DFT-LDA run on Ca-doped polar orthorhombic Hf0.5Zr0.5O2 (Pca2₁) with Ca on 3.12% of cation sites and charge-compensating vacancies on 1.56% of O sites, coherent with the (001) plane of the polar phase at 0% biaxial strain, in its own most stable orientation, one SQS supercell (Zr16Hf15CaO63) (remark: not checked against measurements) finished: shortest edge length of the pseudo-cubic unit cell = 5.001 Å, intermediate pseudocubic lattice constant = 5.035 Å, length of the longest pseudocubic cell edge = 5.199 Å
r2SCAN+rVV10 run on bare W(110) slab, reaction Hf(NMe2)4 → Hf(NMe2)3* + NMe2* (Hf(NMe2)4 = tetrakis(dimethylamido)hafnium) at a full inhibitor layer of diethyl sulfide (bound by Et2S → C2H5S* + C2H5*; 2.7 per nm²), 1.48 nm² periodic slab model (remark: the inhibitors move aside, over an unknown barrier) finished: Bader net atomic charge of the reacting W at the saddle point = 0.34 e, Bader net atomic charge of the reacting Hf at the saddle point = 2.36 e, Bader net atomic charge of the reacting N at the saddle point = -1.17 e
rev-vdW-DF2 run on HF* → F* + H* dissociation on Si-terminated RhSi(011) (MnP type, axes b < a < c) (remark: this method missed its lab check) finished: activation barrier relative to the adsorbed reactant = 0.12 eV, transition-state energy relative to the gas-phase reactant = -0.19 eV
r2SCAN-D4//ωB97X-D3(BJ) run on gas-phase dissociative ionization e⁻ + In(SiMe3)Cl2 → InCl2⁺ + SiMe3 + 2 e⁻ (remark: not checked against measurements) finished: thermochemical threshold Eth(0 K) = 10.88 eV
r2SCAN on r2SCAN+rVV10 geometries run on Rh(111) (clean surface), Al atom (in AlCl2; bonded to 2 Cl, and to 3 Rh of the surface) of the adsorbed product of the step AlCl3 → AlCl2* + Cl*, areal coverage of 1.01 per square nanometer (remark: the product may have lower forms) finished: ground-state Bader charge of Al = 2.14 e, net Bader charge of the core-ionized aluminum atom, core-hole charge included = 1.50 e, core-hole-induced increase in the adsorbate's Bader electron count (overestimates CT) = 1.45
LAK on r2SCAN geometries run on amorphous In-Zn oxide (In:Zn = 1:2), Zn atom (neighbours O at 1.93, 1.93 and 1.94 Å; H at 1.78 Å; nearest metal Zn at 3.07 Å; 1.78 Å from the defect) at interstitial H (charge 0; as H on metal; nearest metals Zn at 1.8 Å, Zn at 1.8 Å, In at 3.0 Å, In at 3.1 Å and Zn at 3.2 Å) (remark: a learned potential made the glass; the structure isn't a minimum in HSE06; the isotropic part lacks core polarization; this form is never the stable one in HSE06) finished: isotropic part of the ⁶⁷Zn hyperfine interaction = -32.8 MHz, zinc-67 principal hyperfine parameter A of smallest magnitude = -15.4 MHz, intermediate-magnitude principal component of the zinc-67 hyperfine interaction = -39.2 MHz, ⁶⁷Zn hyperfine principal value (largest in magnitude) = -43.8 MHz
HSE06 ΔSCF on r2SCAN geometries run on amorphous 4:2:3 indium-gallium-zinc oxide, metal atom (of those within 4 Å) whose 1s level changes most at interstitial H (charge +1) (remark: not checked against measurements; a learned potential made the glass; some sites include a lasting rearrangement of the glass) finished: 1σ width of the Zn 2p core-level shift (CLS) distribution for the 11 sites where that species is Zn = 0.23 eV
DFT (PBEsol) run on single Mo adatom on the Ru(0001) surface (remark: the same calculation in r2SCAN+rVV10 missed its lab check on barriers) finished: adatom migration barrier for hopping in the most favourable direction = 0.594 eV
rev-vdW-DF2 run on hydrogen ingress at the (111) face of aluminum, H coverage 2.0 × 10¹⁴ cm⁻², on-surface → subsurface (to 2.15 Å depth), lowest-energy site for each finished: overall barrier height excluding zero-point energy = 0.55 eV, zero-point vibrational energy (ZPVE) correction to the barrier height = -0.05 eV, attempt frequency at 300 °C = 1.1e+13 s⁻¹
ωB97X-D3(BJ) run on gaseous BHFCl⁻, doublet, anion of: chlorofluoroborane (remark: the ion is at best metastable) finished: zero-point energy correction = 0.381 eV
rev-vdW-DF2 run on single Pt_Al defect 2.3 Å beneath the Al-terminated (001) surface of θ-CuAl2 (remark: this method missed its lab check on pure metals) finished: substitutional formation energy E_form (Pt supplied by solid platinum, Al removed to solid aluminum) = -1.10 eV, E_segr from a like site at 4.7 Å depth to this site (negative if exothermic) = -0.09 eV
r2SCAN+rVV10 run on unpassivated Ir(111) surface, reaction Hf(NMe2)4 → Hf(NMe2)3* + NMe2* (dissociative adsorption), 1.02 nm² simulation cell (remark: crowded by its periodic images; the saddle covers only a later part of the step) finished: zero-point energy correction to the activation energy from the adsorbed state = -0.02 eV, ZPE correction to the transition state energy, referenced to the separated reactants = -0.01 eV
PBEsol on HSE06 geometries run on ordered Hf0.5Zr0.5O2 [Pc, No. 7], Si_Hf defect, polar orthorhombic phase, Hf and Zr in alternate (001) planes, charge +1, spin 1/2, about C1 symmetry, nucleus: O with 1 Hf at 2.04 Å, 1 Zr at 2.14 Å and 1 O at 2.31 Å, with the most spin finished: isotropic hyperfine interaction with the oxygen-17 nucleus = -23.4 MHz, anisotropic ¹⁷O hyperfine coupling constant b (A∥ = a + 2b) = -87.3 MHz, ¹⁷O quadrupole coupling constant = -9.02 MHz, atomic spin population (Voronoi partitioning) = 0.580 electrons
ωB97X-D3(BJ) run on gaseous SeOBr2⁺, doublet, cation of: dibromooxoselenium finished: charge on the Se atom from Hirshfeld population analysis (HPA) = 0.61 e, charge on the O atom from Hirshfeld population analysis (HPA) = -0.07 e, net charge on each Br atom from Hirshfeld population analysis = 0.23 e, Hirshfeld spin population ρ_spin(Se) = 0.13, Hirshfeld spin population ρ_spin(O) = 0.63, Hirshfeld atomic spin population of each Br = 0.12
DFT (PBEsol) run on Hf-doped Sr3Ti2O7 (Ruddlesden-Popper phase, 2 Ti replaced per 2 formula units), lowest arrangement found, stress-free, space group Cc, the ideal Ruddlesden-Popper cell's axes a ≤ b (remark: not checked against measurements; includes local shifts around the defects) finished: average Ti polar off-centering along a = 0.085 Å, average b-axis polar displacement of titanium atoms = 0.085 Å, average Ti polar off-centering along c = 0.061 Å
B2GP-PLYP-D3(BJ)//ωB97X-D3(BJ) run on electron-induced cleavage of a free Pt(OH)2 molecule into neutral Pt(OH), the OH⁺ fragment ion and 2 outgoing electrons (remark: not checked against measurements; a ground state's spin is unsure) finished: thermochemical threshold Eth(0 K) = 16.38 eV
DFT (PBEsol) run on Ga2S3 monolayer (α-In2Se3 prototype), under -1% biaxial strain, relaxed from a polar initial structure, fourfold-coordinated metal at the bottom and sixfold-coordinated metal on top (remark: not checked against measurements) finished: absolute VBM position (referenced to the vacuum above) = -6.712 eV, energy of the conduction band bottom with the top-side vacuum level set to zero = -4.993 eV
r2SCAN meta-GGA run on amorphous InGaZnO4, O atom (bonded to 1 In and 2 Ga; 3.88 Å from the defect) at interstitial H (charge +1; as a hydroxyl; nearest metals Ga at 2.5 Å, In at 2.7 Å, In at 2.8 Å, Ga at 3.1 Å and In at 3.1 Å) (remark: not checked against measurements; a learned potential made the glass; without the cell's charged background, about 0.2 eV higher per unit of positive charge; with the core hole its sign may differ) finished: O 1s binding energy shift in the initial-state approximation, relative to the O mean in the pristine film = 0.29 eV, ΔEB(O 1s, initial state) with respect to the same site in the defect-free cell = 0.05 eV
DFT-LDA run on wurtzite AlN with Zn on 18.8% of the cation sites and compensating vacancies on 6.25% of the N sites, stress-free, one quasi-random Al39Zn9N45 cell (remark: the same calculation in r2SCAN+rVV10 missed its lab check) finished: electromechanical coupling coefficient k_t² = 7.7 %
ωB97M-V with measured sublimation enthalpies and rev-vdW-DF2's formation energy of the solid run on TiSi2(s) formation via TiBr4(g) + 8 SiH3Cl(g) → TiSi2(s) + 2 SiBr2(g) + 4 SiCl2(g) + 12 H2(g) (remark: this method missed its lab check) finished: ΔH_298K for the reaction = 6.96 eV
DD-r2SCAN run on β-Si3N4 [P63/m], interstitial Ir, net spin 1 μB at charge -2 and 0 μB at charge -3, in a metastable form at charge -3 (remark: one charge is never the lowest (negative U); such values missed their lab check) finished: FWHM at 0 K of the luminescence from electron capture by a centre of charge -2 = 0.61 eV, PL band width W(0 K) for hole capture by the -3 state = 0.56 eV
PBEsol + Landauer transport run on F at the Σ11 (113)[1-10] symmetric tilt grain boundary in bcc Mo, interstitial, 3.04 solute atoms per nm² (remark: the same calculation in r2SCAN missed its lab check on pure metals' clean boundaries; the solute changed the boundary's structure; may not be converged) finished: ΔγGB (specific resistance change from the clean GB) = 0.194 fΩ m², RA = 1.01 fΩ m², 1 − T̄ (T̄ = mean electron transmission probability) = 56.0 %, area-normalised Landauer conductance, G/A = 0.5540 ×10¹⁵ S/m²
HSE06 on r2SCAN+rVV10 geometries run on Si-doped o-ZrO2 (Pca2₁) at 6.25% of the cation sites, with the dopants layered in successive adjacent cation planes perpendicular to b, unclamped Zr30Si2O64 supercell, homogeneous polarization inversion via centrosymmetric Pbcm, O shifting across the cation planes finished: calculated bandgap (at the transition state) = 5.03 eV
scalar-relativistic r2SCAN run on isolated neutral Kr–I atom pair, lowest-lying state found, central collision (b = 0), energy in the centre-of-mass frame (remark: not checked against measurements) finished: distance of closest approach at 1000 eV = 0.693 Å, distance of closest approach at 3000 eV = 0.4854 Å